Computed values

Q: What does r²SCAN+rVV10 give for an unsupported 5-cation-layer Hf₀.₅Zr₀.₅O₂ (1̄11) slab cleaved from the monoclinic P21/c phase (Hf and Zr in alternate planes, with 3 NH3 taken up on each face per 44 Å² cell) (remark: not checked against measurements)?
A: The surface excess stress parallel to the cell edge of length 6.73 Å (positive values indicate tension) is 0.76 N/m, the surface stress perpendicular to the 6.73 Å cell edge (tensile positive) is 0.48 N/m and the shear surface stress along the 6.73 Å cell edge (absolute value) is 0.18 N/m.